Calculated properties

MACE-MPA-0 (machine-learned potential) predicts that Pt3Au (space group Pm-3m) has a cell volume per atom of 16.1 Å³/atom.